Computed values

Co2AgNaO4 (C2/m, No. 12)
functional: PBEsol
enthalpy of formation: -1.02 eV/atom

fluorite-type CoSi2 (Fm-3m), (111) surface, 9.3 Å film
functional: PBE
specific surface energy: 1.51 J m-2